Simulation summary

PBEsol gives tetragonal TiPd5Cu2 (space group I4/mmm) an average DOS within approximately ±0.2 eV of the Fermi level of 0.307 states/eV per atom, a polycrystalline shear modulus in the Voigt-Reuss-Hill approximation of 76.39 GPa, a modulus of elasticity (Hill average) of 202.8 GPa, a second-order elastic constant C11 of 281.4 GPa, a second-order elastic constant C12 of 135.9 GPa and a second-order elastic constant C13 of 173.2 GPa. PBEsol predicts that tetragonal MgScHfFe (space group P4mm) has an average DOS within approximately ±0.2 eV of the Fermi level of 0.751 states/eV per atom and a mean Fermi speed of 3.316 10⁵ m/s. HISS predicts that a neutral Sc antisite on the Ni site in tetragonal ScNi2P2 (space group I4/mmm) (25-atom supercell) has an average DOS within approximately ±0.4 eV of the Fermi level of 0.232 states/eV per atom. r2SCAN predicts that Na incorporated on the Ni sublattice in tetragonal nickel aluminate (space group I41/amd) (1 out of 4) (remark: doubtful: the cells may be in different spin or electronic states, so their differences needn't come from the stated change) has an average DOS within approximately ±0.4 eV of the Fermi level of 0.255 states/eV per atom. HSE06 gives Hf incorporated on the Ti sublattice in tetragonal TiCoNi2Al4 (space group P4/mmm) (1 out of 4) a substitution energy E_sub of 0.46 eV. r2SCAN predicts that orthorhombic Pt6Ag2Zn (space group Fmmm) has an average DOS within approximately ±0.4 eV of the Fermi level of 0.832 states/eV per atom. SCAN gives a (100)-oriented surface of orthorhombic BeCd2SeTe2 (space group Imm2) (8.4 Å thin film) (remark: doubtful: it includes the strain energy of another functional's geometry) a surface energy σ of 0.20 J/m². OFR2 gives Hf incorporated on the Zr sublattice (next to 4 Mg and 8 Zr) in tetragonal ordered Mg0.5Zn0.5Zr2 (space group P4/mmm) (1 out of 16) (remark: doubtful: it includes the strain energy of another functional's geometry) a substitution energy E_sub of 0.09 eV. r2SCAN predicts that a (11-20)-oriented surface of trigonal CsPbTlBr6 (space group P312) (3.8 Å thin film) has an E_vac − E_VBM of 6.71 eV. PBEsol gives cubic CaIrP (space group P213) a Hill-averaged Poisson ratio of 0.392, a longitudinal acoustic velocity (polycrystalline average) of 4.407 km s⁻¹, a transverse elastic wave velocity in the polycrystal of 1.858 km s⁻¹ and an elastic-constant Debye temperature T_D of 232.9 K. MACE-MPA-0 (machine-learned potential) gives tetragonal Mn2GaGe (space group I4mm) a formation energy per atom of -0.10 eV atom⁻¹. r2SCAN predicts that Sb substituting for Si in Ba2CuSi2O7 (space group P-421m) (1 in 8) has a net μ_spin per cell of 3 Bohr magnetons and a largest on-site spin moment of 0.631 Bohr magnetons.